First-principles data

CaSe<sub>2</sub> [#139], uniaxial strain ∥ [001]: +3% by rVV10 → E<sub>strained</sub> − E<sub>unstrained</sub> 2.517 meV per atom, axial stress under uniaxial loading (tensile positive) 0.938 GPa